Calculated properties

[r²SCAN] amorphous In-Ga-Zn oxide (In:Ga:Zn = 2:3:1), Ga atom (with a share of the trapped electrons; neighbours O at 1.86, 1.87 and 1.97 Å; nearest metal Ga at 2.39 Å; 2.34 Å from the defect) at interstitial H (charge -1; as a hydroxyl; nearest metals Ga at 2.3 Å, Zn at 2.5 Å, In at 2.6 Å, Ga at 3.1 Å and In at 3.1 Å) (remark: not checked against measurements; a learned potential made the glass; metals trap two of the electrons, and in HSE06 such forms are almost never as stable as charge +1; includes a lasting rearrangement of the glass; without the cell's charged background, about 0.2 eV higher per unit of positive charge; with the core hole its sign may differ): initial-state ΔBE(Ga 1s) vs. the Ga mean in the defect-free film = -0.06 eV, initial-state ΔBE(Ga 1s) vs. the same atom without the defect = -0.29 eV
[r²SCAN] amorphous In-Ga-Zn oxide (In:Ga:Zn = 1:4:1), Ga atom (bonded to 5 O; 3.61 Å from the defect) at an O vacancy with one H 2.6 Å away (charge -1; as H on metal; the missing O was bonded to 1 In and 2 Ga; the metals nearest to the vacant site are Ga at 1.4 Å, In at 1.9 Å, Ga at 2.1 Å, Zn at 3.1 Å and Ga at 3.4 Å) (remark: not checked against measurements; a learned potential made the glass; metals trap two of the electrons, and in HSE06 such forms are almost never as stable as charge +1; without the cell's charged background, about 0.2 eV higher per unit of positive charge; with the core hole its sign may differ): initial-state ΔBE(Ga 1s) vs. the Ga mean in the defect-free film = -0.14 eV, initial-state ΔBE(Ga 1s) vs. the same atom without the defect = 0.02 eV
[r²SCAN] non-crystalline Ga-Zn oxide of metal composition Ga:Zn = 2:1, Ga atom (bonded to 4 O; 3.56 Å from the defect) at interstitial H (charge -1; as H on metal; nearest metals Ga at 1.5 Å, Zn at 2.4 Å, Ga at 2.5 Å, Ga at 2.9 Å and Ga at 3.3 Å) (remark: not checked against measurements; a learned potential made the glass; usually not the lowest form at this charge; without the cell's charged background, about 0.2 eV higher per unit of positive charge; with the core hole its sign may differ): initial-state ΔBE(Ga 1s) vs. the Ga mean in the defect-free film = -0.28 eV, initial-state ΔBE(Ga 1s) vs. the same atom without the defect = 0.09 eV
[r²SCAN] non-crystalline In-Ga oxide of metal composition In:Ga = 1:2, Ga atom (bonded to 4 O; 3.08 Å from the defect) at interstitial H (charge +1; as a hydroxyl; nearest metals Ga at 2.4 Å, In at 2.6 Å, In at 2.7 Å, In at 3.0 Å and Ga at 3.1 Å) (remark: not checked against measurements; a learned potential made the glass; without the cell's charged background, about 0.2 eV higher per unit of positive charge; with the core hole its sign may differ): initial-state ΔBE(Ga 1s) vs. the Ga mean in the defect-free film = 0.30 eV, initial-state ΔBE(Ga 1s) vs. the same atom without the defect = 0.10 eV
[r²SCAN] amorphous Ga2O3 (a-Ga2O3), Ga atom (bonded to 6 O; 3.80 Å from the defect) at an O vacancy holding one H (charge +1; as H on metal; the missing O was bonded to 3 Ga; nearest metals Ga at 2.0 Å, Ga at 2.0 Å, Ga at 2.2 Å, Ga at 3.1 Å and Ga at 3.3 Å) (remark: not checked against measurements; a learned potential made the glass; without the cell's charged background, about 0.2 eV higher per unit of positive charge; with the core hole its sign may differ): initial-state ΔBE(Ga 1s) vs. the Ga mean in the defect-free film = -0.27 eV, initial-state ΔBE(Ga 1s) vs. the same atom without the defect = 0.07 eV
[r²SCAN] non-crystalline In-Ga oxide of metal composition In:Ga = 1:5, Ga atom (neighbours O at 1.81, 1.89 and 1.89 Å; H at 1.59 Å; nearest metal Ga at 3.12 Å; 1.59 Å from the defect) at an O vacancy holding one H (charge +1; as H on metal; the missing O was bonded to 3 Ga; nearest metals Ga at 1.8 Å, Ga at 1.9 Å, Ga at 2.2 Å, Ga at 3.6 Å and Ga at 3.8 Å) (remark: not checked against measurements; a learned potential made the glass; without the cell's charged background, about 0.2 eV higher per unit of positive charge; with the core hole its sign may differ): initial-state ΔBE(Ga 1s) vs. the Ga mean in the defect-free film = 0.41 eV, initial-state ΔBE(Ga 1s) vs. the same atom without the defect = 0.09 eV
[r²SCAN] non-crystalline Ga-Zn oxide of metal composition Ga:Zn = 5:1, Ga atom (bonded to 4 O; 3.68 Å from the defect) at an O vacancy holding two H (charge 0; as two H on metals; the missing O was bonded to 3 Ga; nearest metals Ga at 1.9 Å, Ga at 2.1 Å, Ga at 2.6 Å, Ga at 3.0 Å and Ga at 3.4 Å) (remark: not checked against measurements; a learned potential made the glass; with the core hole its sign may differ): initial-state ΔBE(Ga 1s) vs. the Ga mean in the defect-free film = -0.09 eV, initial-state ΔBE(Ga 1s) vs. the same atom without the defect = -0.07 eV
[r²SCAN] non-crystalline Ga-Zn oxide of metal composition Ga:Zn = 1:1, Ga atom (bonded to 4 O; 3.80 Å from the defect) at an O vacancy with one H 3.9 Å away (charge -1; as H on metal; the missing O was bonded to 3 Ga; the metals nearest to the vacant site are Ga at 1.3 Å, Ga at 1.5 Å, Zn at 1.8 Å, Zn at 3.2 Å and Zn at 3.3 Å) (remark: not checked against measurements; a learned potential made the glass; metals trap two of the electrons; without the cell's charged background, about 0.2 eV higher per unit of positive charge; with the core hole its sign may differ): initial-state ΔBE(Ga 1s) vs. the Ga mean in the defect-free film = -0.19 eV, initial-state ΔBE(Ga 1s) vs. the same atom without the defect = -0.09 eV